DFT results

Calculations on antimony replacing tellurium (site 3 of 3) in 1T'-tantalum(IV) telluride (1 out of 18) with rev-vdW-DF2 (remark: doubtful: it includes the strain energy of another functional's geometry) yield an energy of substitution of 0.84 eV.
With r2SCAN meta-GGA, we obtain for Co substituting for Ni in Ti5Ni4P4 [P-1] (1 in 8) an energy of substitution of 0.35 eV.
With DFT-LDA, we obtain for Cd substituting for In in Mg8Ag2In [Imm2] (1 in 4) (remark: doubtful: it includes the strain energy of another functional's geometry) an energy of substitution of -0.13 eV.
Calculations on Hf substituting for Zr in ScZrRuFe [F-43m] (1 in 8) with r2SCAN meta-GGA yield an energy of substitution of -0.18 eV.
Calculations on Ga substituting for Ge (site 2 of 3) in Y2Pt3NiGe4 [C222] (1 in 12) with BLYP (remark: doubtful: it includes the strain energy of another functional's geometry) yield an energy of substitution of -0.55 eV.
With GGA-PBEsol, we obtain for silicon replacing phosphorus (site 2 of 2) in Al₇As₃P₄ [R3] (1 out of 12) an energy of substitution of 2.53 eV.
Calculations on arsenic replacing selenium in ordered Mg₀.₂₅Cd₀.₇₅Se [P4̄3m] (1 out of 16) with r2SCAN-L (remark: doubtful: it includes the strain energy of another functional's geometry) yield an energy of substitution of 2.39 eV.
With MACE-MPA-0 (machine-learned potential), we obtain for hydrogen replacing oxygen (6-fold site) in Ba₃Nb₂O₉Sr [P3̄m1] (1 out of 18) an energy of substitution of 4.39 eV.
With HSE06 hybrid DFT, we obtain for chlorine replacing sulfur (site 1 of 2) in ordered ScSe₀.₂₅S₀.₇₅ [Cmmm] (1 out of 12) an energy of substitution of 2.36 eV.
With PET-OMat-S (machine-learned potential), we obtain for gallium replacing aluminum (next to 2 Co, 2 Ni and 4 Pt) in Al₆CoNi₂Pt₃ [C2/m] (1 out of 12) (remark: not the ground state) an energy of substitution of 0.83 eV.
Calculations on palladium replacing aluminum in Al₂Ru [I4/mmm] (1 out of 18) with GGA-PBEsol (remark: doubtful) yield an energy of substitution of 0.64 eV.
With MACE-MPA-0 (machine-learned potential), we obtain for magnesium replacing lithium in dilithium peroxide [P4₂/mnm] (1 out of 16) an energy of substitution of -1.29 eV.
With r2SCAN meta-GGA, we obtain for tellurium replacing antimony in ordered In₀.₅Al₀.₅As₀.₇₅Sb₀.₂₅ [P3m1] (1 out of 4) (remark: doubtful) an energy of substitution of 0.36 eV.
Calculations on palladium replacing ruthenium in AlRu₄TaTi₂ [P4/mmm] (1 out of 16) with PET-OMat-S (machine-learned potential) yield an energy of substitution of 0.60 eV.
Calculations on gold replacing tungsten in hexagonal tungsten monocarbide (1 out of 18) with vdW-DF-cx (remark: doubtful: it includes the strain energy of another functional's geometry) yield an energy of substitution of 5.84 eV.
With TM, we obtain for manganese replacing ruthenium in full-Heusler GaRu₂V (1 out of 16) (remark: doubtful: it includes the strain energy of another functional's geometry) an energy of substitution of 0.61 eV.
Calculations on iron replacing nickel (site 1 of 2) in Ni₂P₃Zr₂ [P1̄] (1 out of 8) with HSE06 hybrid DFT (remark: doubtful: it includes the strain energy of another functional's geometry) yield an energy of substitution of 1.87 eV.
With r2SCAN meta-GGA, we obtain for Sn substituting for Ge (site 2 of 5) in Ge5Si [P21] (1 in 20) an energy of substitution of 0.41 eV.
With MACE-MPA-0 (machine-learned potential), we obtain for arsenic replacing iridium in Cu3Au-type Ir₃V (1 out of 24) an energy of substitution of 1.78 eV.
With MACE-MPA-0 (machine-learned potential), we obtain for mercury replacing zinc in Cu₂Sc₃Zn₃ [P6̄2m] (1 out of 9) an energy of substitution of -0.10 eV.
With SevenNet-0 (machine-learned potential), we obtain for gallium replacing tin in Sn₂Ta [I4/mcm] (1 out of 16) an energy of substitution of 0.01 eV.
With rSCAN, we obtain for Al substituting for Hg (next to 1 S and 3 Se) in Cd4Hg2S5Se [P3m1] (1 in 6) (remark: doubtful: it includes the strain energy of another functional's geometry) an energy of substitution of -1.43 eV.
Calculations on niobium replacing tantalum (next to 12 Cr, 3 Hf and 1 Ta) in AlCr₈HfTa₂ [P3m1] (1 out of 6) with r2SCAN meta-GGA yield an energy of substitution of 0.24 eV.
With rev-vdW-DF2, we obtain for zinc replacing indium in In₃Rh₂Sc₃ [P6̄2m] (1 out of 9) (remark: doubtful: it includes the strain energy of another functional's geometry) an energy of substitution of 0.28 eV.